According to r²SCAN, rhombohedral Fe$_8$MgSc$_3$ in R3m has a magnetic moment of 1.33 Bohr magnetons per atom.

According to r²SCAN, monoclinic RhMo$_2$Ti$_8$ in C2/m has a magnetic moment of 0.00 Bohr magnetons per atom.

At the r²SCAN level, triclinic PtRh$_9$Cr$_2$ in P$\bar{1}$ shows a magnetic moment of 0.00 Bohr magnetons per atom.

According to r²SCAN, tetragonal YGe in I4$_1$/amd has a magnetic moment of 0.08 Bohr magnetons per atom.